Calculated properties

crystal	space group	case	theory	remark	result
wurtzite aluminium nitride	-	La substituting for Al, electrically neutral, 1x10^20 defects/cc	PBEsol (partly with r2SCAN force constants) + T-matrix and Boltzmann transport	the same calculation in r2SCAN missed its lab check; from a small supercell, whose images affect the defect strongly	300 K lattice thermal conductivity k⊥c 97.6 W/(m·K); κph(300 K) along c 101 W/(m·K)
N-doped Pca2₁ ZrO2 with N substituting on 3.12% of the anion sublattice and compensating O vacancies on 1.56% of O sites	-	(111) film, biaxial misfit strain 0%, Zr32O61N2 computational cell, one domain, axis 1 longest, P defined relative to fluorite and pointing along axis 3	r2SCAN+rVV10	-	clamped-ion term e33^(0) 0.62 C/m²; e33 − e33^(0), with e33^(0) the clamped-ion term -1.92 C/m²; frozen-ion elastic constant C33 426 GPa
one Mg atom replacing one Si atom 1.5 Å under the Si-terminated (011) face of IrSi	-	indices refer to a cell with b < a < c	RPBE on rescaled rev-vdW-DF2 geometries	the same calculation in rev-vdW-DF2 missed its lab check on pure metals; reference state: a whole plane shifted sideways, so it may depend on the slab's size	energy of the impurity at this site relative to the same kind of site 4.5 Å deep (negative means more stable here) 0.10 eV
anatase TiO2 co-doped with 1 Mg substituting for Ti and 2 interstitial H per 16 formula units	-	stress-free P1 structure, lowest-energy arrangement identified	r2SCAN+rVV10	not checked against measurements	effective coordination number (ECoN) of Mg 5.9; max. Mg displacement from ideal site 0.02 angstrom; max. O displacement from ideal site 0.50 angstrom; average H bond length 0.977 angstrom; shortest bond distance involving hydrogen 0.976 angstrom; effective coordination number (ECoN) of H 1
H interstitial defect in amorphous InGaZnO4, cooling rate = 3 K/ps	-	mean over samples, EF = E_CBM, vs. ½H2	DD-PBE0	a learned potential made the glass; not checked against measurements	E_f at the most stable site (q = +1) -0.57 eV; formation energy at the most stable site in charge state -1 (hydride only at charge -1) 0.39 eV
diamond-cubic Ge	Fd-3m	vacancy of Ge next to interstitial F, at the measured lattice, charge -2, spin 1/2, about C1 symmetry, nucleus: Ge with 3 Ge at 2.46 to 2.52 Å and 1 F at 2.60 Å, with the most spin	DD-PBE0 on HSE06 geometries	probably depends on the cell's size; sensitive to the k-mesh	net spin within the atom's Voronoi cell 0.177 electrons
corundum (aluminum(III) oxide)	-	C substituting for Al adjacent to Ge substituting for Al, charge +2, atom: C with 3 O at 1.30 Å, part of the defect	r2SCAN ΔSCF	such values missed their lab check	C 1s BE shift due to initial-state effects, relative to the C-on-Al defect at q = +1 0.28 eV
amorphous In-Zn mixed oxide with a molar In-to-Zn ratio of 1:1	-	In atom (bonded to 5 O; 2.76 Å from the defect) at interstitial H (charge -1; as H on metal; nearest metals In at 1.7 Å, In at 1.9 Å, In at 2.7 Å, In at 2.8 Å and In at 3.4 Å)	LAK on r2SCAN geometries	such values missed their lab check, which had only other elements; a learned potential made the glass; usually not the lowest form at this charge	C_Q(¹¹⁵In) -136 MHz
aqueous reaction of HOCl with Ge(GeH3)(OH)2-GeH3 (a model cluster for germanium) that oxidizes the Ge–Ge bond	-	with 3 extra water molecules treated explicitly, 1 mol L⁻¹ etchant, oxidation via a multistep mechanism	LC-ωPBE-D3(BJ)/SMD//B3LYP-D4	this method missed its lab check; the change with temperature is unreliable; B3LYP-D4 and ωB97M-V disagree, so the saddle may be misplaced; ωB97M-V's barriers for Ge and SiGe are far above those from measured etch rates	log₁₀(k_TST/s⁻¹) per bond (80 °C, [etchant] = 1 M) -8.0
HfO2 on Si(001)	-	O atom (bonded to 4 Hf at 2.07 to 2.42 Å; 4.0 Å from the defect's centre; 2.9 Å into the amorphous HfO2 from the interface) at a Si dangling bond (backed by three Si) with Sb in place of the Si (charge 0; 0.3 Å into the Si from the interface) in a stack	r2SCAN ΔSCF on HSE06 geometries	atoms' shifts narrowly missed their lab check; one small model of the interface	O 1s chemical shift from the average binding energy in the bulk-like region of the amorphous HfO2 in the absence of the defect -0.09 eV
the gas-phase dissociative electron attachment e⁻ + Sn(OH)3 → Sn(OH)2⁻ + OH	-	-	ωB97M-V//ωB97X-D3(BJ)	not checked against measurements	thermochemical onset at 0 K 1.25 eV
the gas-phase dissociative ionization e⁻ + PdF4 → PdF3 + F⁺ + 2 e⁻	-	-	ωB97M-V//ωB97X-D3(BJ)	not checked against measurements	thermochemical onset at 0 K 18.84 eV
the gas-phase reaction V(O)Me3 → V(O)Me2 + Me	-	-	CCSD(T)//PBE0-D3(BJ)	-	BDE at 298 K 247.9 kJ mol⁻¹
pair of neutral W and Os atoms in vacuum	-	collision: head-on, energy: CM frame, electronic state: lowest found	scalar-relativistic r2SCAN	not checked against measurements	minimum internuclear distance at a collision energy of 300 eV 0.984 angstrom; minimum internuclear distance at a collision energy of 1000 eV 0.761 angstrom; minimum internuclear distance at a collision energy of 3000 eV 0.580 angstrom
the gas-phase reaction GaCl2(O2CH) → GaCl2 + O2CH	-	-	ωB97M(2)//PBE0-D3(BJ)	not checked against measurements	BDE at 298 K 450.6 kJ mol⁻¹
wurtzite GaN co-doped with Ca (8.33% of cation sites) and Si (8.33% of cation sites)	-	zero pressure, one Ga40Ca4Si4N48 SQS, single-domain state	r2SCAN+rVV10	-	clamped-ion term e33^(0) -0.82 C/m²; e33 − e33^(0), with e33^(0) the clamped-ion term 1.62 C/m²; frozen-ion elastic constant C33 436 GPa